{"formula": "an N vacancy with added F near the interface of Al2O3 on GaN(0001)", "case": "0.9 Å into the GaN from interface 2, the N face, (000-1), of GaN against Al2O3", "xc": "DFT-HSE06", "remark": "one site in one model; not checked against measurements", "passivation energy ΔE_pass w.r.t. molecular F2 at EF − E_VBM = Eg/2 in GaN (< 0 if exothermic) [eV]": -4.58, "passivation reaction energy (negative if exothermic) from HF, releasing 1/2 H2, Fermi level at mid-gap of GaN [eV]": -1.68}
{"formula": "an N vacancy with added 2 F near the interface of Al2SiO5 on GaN(0001)", "case": "1.5 Å into the GaN from interface 1, the Ga face, (0001), of GaN against Al2SiO5", "xc": "DFT-r2SCAN", "remark": "one site in one model; the defect moves or rebonds away from this site; includes a wider rearrangement of the stack; not checked against measurements", "passivation energy ΔE_pass w.r.t. molecular F2 at EF − E_VBM = Eg/2 in GaN (< 0 if exothermic) [eV]": -6.27, "passivation reaction energy (negative if exothermic) from 2 HF, releasing H2 (Fermi level at mid-gap of GaN) [eV]": -0.63}
{"formula": "an O vacancy with added 2 F near the interface of HfO2 on Ge(001)", "case": "0.4 Å into the amorphous HfO2 from interface 1, the upper (001) face of Ge against HfO2", "xc": "DFT-HSE06", "remark": "one site in one model; includes a wider rearrangement of the stack; not checked against measurements", "passivation reaction energy ΔEr (products minus reactants, F2 molecules as the atom reservoir, EF at mid-gap of Ge) [eV]": -8.61, "passivation reaction energy (negative if exothermic) from 2 HF, releasing H2 (Fermi level at mid-gap of Ge) [eV]": -2.80}
{"formula": "O-vacancy center plus extra F in the near-interface region of the HfSiO4/Si(001) structure", "case": "d = 0.4 Å from interface 1 (upper Si(001)/a-HfSiO4 interface) into amorphous HfSiO4", "xc": "HISS", "remark": "one site in one model; not checked against measurements", "passivation reaction energy ΔEr (products minus reactants, F2 molecules as the atom reservoir, EF at mid-gap of Si) [eV]": -4.91, "reaction energy for passivation by HF with release of 1/2 H2 (EF at Si mid-gap, negative = exothermic) [eV]": -1.86}
{"formula": "Sn_Ga-F complex near the a-HfO2/a-InGaZnO4 interface", "case": "6.2 angstroms inside the InGaZnO4 (amorphous) from interface 1", "xc": "DFT-HSE06", "remark": "one site in one model; not checked against measurements", "energy change on passivation, atoms exchanged with F2 molecules, Fermi level at midgap of amorphous InGaZnO4 (negative if exothermic) [eV]": -1.36, "passivation reaction energy with HF as source and 1/2 H2 as by-product, EF at mid-gap of amorphous InGaZnO4 (negative if exothermic) [eV]": 1.54}
{"formula": "N dangling bond (backed by two Si) with added F near the interface of Si3N4 on the polar faces of GaN", "case": "depth 1.8 Å in a-Si3N4 from interface 2 with the N face (000-1) of GaN", "xc": "HISS", "remark": "one site in one model; the site was built around H, so may be tight; a lower structure may be missing; the passivant doesn't stay bonded at the defect; the defect moves or rebonds away from this site; not checked against measurements", "passivation energy ΔE_pass w.r.t. molecular F2 at EF − E_VBM = Eg/2 in GaN (< 0 if exothermic) [eV]": -2.65, "passivation reaction energy (negative if exothermic) from HF, releasing 1/2 H2, Fermi level at mid-gap of GaN [eV]": 0.39}
{"formula": "an O vacancy with added F near the interface of amorphous HfO2 on amorphous SiO2", "case": "2.0 Å into the amorphous HfO2 from interface 1", "xc": "DFT-r2SCAN", "remark": "one site in one model; the defect moves or rebonds away from this site; a lower structure may be missing; not checked against measurements", "energy change on passivation, atoms exchanged with F2 molecules, Fermi level at midgap of amorphous HfO2 (negative if exothermic) [eV]": -5.16, "passivation reaction energy with HF as source and 1/2 H2 as by-product, EF at mid-gap of amorphous HfO2 (negative if exothermic) [eV]": -2.34}
{"formula": "•N≡Al2Ga dangling bond with an added F, near the interface of Si3N4 on polar-face Al0.25Ga0.75N", "case": "in the Al0.25Ga0.75N, 1.0 Å away from interface 2 with Si3N4, nitrogen face (000-1)", "xc": "DFT-r2SCAN", "remark": "one site in one model; the site was built around H, so may be tight; a lower structure may be missing; the passivant doesn't stay bonded at the defect; the defect moves or rebonds away from this site; its depth differs with its charge; not checked against measurements", "passivation energy ΔE_pass w.r.t. molecular F2 at EF − E_VBM = Eg/2 in Al0.25Ga0.75N (< 0 if exothermic) [eV]": -2.33, "passivation reaction energy (negative if exothermic) from HF, releasing 1/2 H2, Fermi level at mid-gap of Al0.25Ga0.75N [eV]": 0.48}
{"formula": "regular As–As bond with 2 extra F near the interface of As-terminated In0.5Ga0.5As(001) capped by Al2O3", "case": "depth 1.2 Å in the In0.5Ga0.5As, upper As-terminated (001) face against Al2O3, interface 1", "xc": "DFT-r2SCAN", "remark": "one site in one model; the passivant doesn't stay bonded at the defect; the defect moves or rebonds away from this site; includes a wider rearrangement of the stack; not checked against measurements", "passivation energy ΔE_pass w.r.t. molecular F2 at EF − E_VBM = Eg/2 in In0.5Ga0.5As (< 0 if exothermic) [eV]": -8.30, "passivation reaction energy (negative if exothermic) from 2 HF, releasing H2 (Fermi level at mid-gap of In0.5Ga0.5As) [eV]": -2.66}
{"formula": "an O vacancy with added 2 F near the interface of Si4O5N2 on Si(001)", "case": "0.6 Å into the Si from interface 2", "xc": "DFT-r2SCAN", "remark": "one site in one model; a nearby site is lower; a lower state of another sort isn't counted; not checked against measurements", "passivation reaction energy ΔEr (products minus reactants, F2 molecules as the atom reservoir, EF at mid-gap of Si) [eV]": -7.73, "passivation reaction energy (negative if exothermic) from 2 HF, releasing H2 (Fermi level at mid-gap of Si) [eV]": -2.09}
{"formula": "Se vacancy with added F close to the interface between amorphous Al2O3 and the underlying monolayer WSe2", "case": "1L-WSe2 side of interface 1, defect-interface separation 1.6 Å", "xc": "r2SCAN+rVV10", "remark": "one site in one model; includes a wider rearrangement of the stack; not checked against measurements", "passivation reaction energy (negative if exothermic) exchanging atoms with F2 molecules at a Fermi level at mid-gap of monolayer WSe2 [eV]": -4.71, "passivation reaction energy (negative if exothermic) from HF, releasing 1/2 H2 (Fermi level at mid-gap of monolayer WSe2) [eV]": -1.90}
{"formula": "Si(110)/SiO2 system", "case": "Si dangling bond (backed by three Si, a centre of the Pb family) with added F near the interface, 0.9 Å deep in Si, measured from interface 2", "xc": "DFT-HSE06", "remark": "one site in one model; the site was built around H, so may be tight; a lower structure may be missing; not checked against measurements", "passivation reaction energy ΔEr (products minus reactants, F2 molecules as the atom reservoir, EF at mid-gap of Si) [eV]": -4.51, "reaction energy for passivation by HF with release of 1/2 H2 (EF at Si mid-gap, negative = exothermic) [eV]": -1.61}